Computed values

HSE06+rVV10 on r2SCAN+rVV10 geometries gives one Ag atom on free-standing monolayer 1H-WSe2 with a vacancy of one W and all its six Se neighbours (remark: the same calculation in r2SCAN+rVV10 missed its lab check; the empty opening is metastable) an adsorption energy at the most stable site, relative to the isolated atom (positive = bound) of 4.33 eV and an energy relative to an adatom on the pristine sheet at its deepest site of -3.72 eV.
rev-vdW-DF2 on r2SCAN+rVV10 geometries predicts that one antimony atom on an unsupported 1T-phase PtSe2 monolayer with one selenium vacancy on the upper side (remark: the same calculation in r2SCAN+rVV10 missed its lab check; may not be converged) has an adsorption energy at the most stable site, relative to the isolated atom (positive = bound) of 3.78 eV, a transition-state energy for penetration relative to the free atom of -0.76 eV, an energy relative to an adatom on the pristine sheet at its deepest site of -2.53 eV and an energy change from an adatom on the pristine sheet to the transition state for crossing the sheet of 0.49 eV.
rev-vdW-DF2 on r2SCAN+rVV10 geometries gives Co adatom on a free-standing 1T-PtS2 monolayer with a nearest-neighbour S divacancy across the layer, one vacancy in the top and one in the bottom face (remark: the same calculation in r2SCAN+rVV10 missed its lab check; the empty opening is metastable; a lower state that displaces an atom of the sheet isn't counted) an adsorption energy at the most stable site, relative to the isolated atom (positive = bound) of 4.07 eV and an energy relative to an adatom on the pristine sheet at its deepest site of -1.70 eV.
r2SCAN+rVV10 predicts that one Sn atom on a free-standing 1H-WS2 sheet with an O impurity on one S site of the upper surface (remark: this method missed its lab check) has an adsorption energy at the most stable site, relative to the isolated atom (positive = bound) of 1.06 eV, a transition-state energy for penetration relative to the free atom of 5.83 eV, an energy of the Sn atom at its global minimum site, bulk Sn as reference of 2.33 eV, a saddle-point energy for Sn permeation through the sheet, relative to bulk Sn of 9.22 eV, an energy relative to an adatom on the pristine sheet at its deepest site of -0.05 eV and an energy change from an adatom on the pristine sheet to the transition state for crossing the sheet of 6.85 eV.
r2SCAN+rVV10 gives one hafnium atom on free-standing monolayer 1H-MoSe2 with a vacancy of one molybdenum and three of its selenium neighbours (cut from the upper face) (remark: this method missed its lab check) an adsorption energy at the most stable site, relative to the isolated atom (positive = bound) of 8.39 eV, an energy of the Hf atom at its global minimum site, bulk Hf as reference of -1.71 eV and an energy relative to an adatom on the pristine sheet at its deepest site of -6.08 eV.
RPBE on r2SCAN+rVV10 geometries gives isolated Pd atom on a suspended pristine 1T-HfSe2 monolayer (remark: the same calculation in r2SCAN+rVV10 missed its lab check) an adsorption energy at the most stable site, relative to the isolated atom (positive = bound) of 2.47 eV.
HSE06+rVV10 on r2SCAN+rVV10 geometries gives one Al atom on free-standing graphene with a Stone-Wales defect (remark: the same calculation in r2SCAN+rVV10 missed its lab check) an adsorption energy at the most stable site, relative to the isolated atom (positive = bound) of 1.81 eV, a transition-state energy for penetration relative to the free atom of 2.76 eV, an energy relative to an adatom on the pristine sheet at its deepest site of -0.67 eV and an energy change from an adatom on the pristine sheet to the transition state for crossing the sheet of 3.90 eV.
HSE06+rVV10 on r2SCAN+rVV10 geometries gives one Pt atom on substrate-free monolayer 1H-MoTe2 with one vacant Mo site (remark: the same calculation in r2SCAN+rVV10 missed its lab check) an adsorption energy at the most stable site, relative to the isolated atom (positive = bound) of 8.22 eV and an energy relative to an adatom on the pristine sheet at its deepest site of -4.72 eV.